With PBE, we obtain for NiAuAg₂In₂ [P3m1] a density of states within about 0.2 eV of the Fermi level of 0.296 states/eV per atom.

With PBEsol, we obtain for R8 Ge [R-3] a density of states within about 0.2 eV of the Fermi level of 0.130 states/eV per atom and an energy relative to the lonsdaleite structure of 93.90 meV/atom.

Calculations on an ultrathin sheet of NbWSe₄ with PBE yield a density of states within about 0.2 eV of the Fermi level of 0.558 states/eV per atom.

Calculations on Si₄C₃Ge [P3m1] with LDA yield a density of states within about 0.2 eV of the Fermi level of 0.209 states/eV per atom.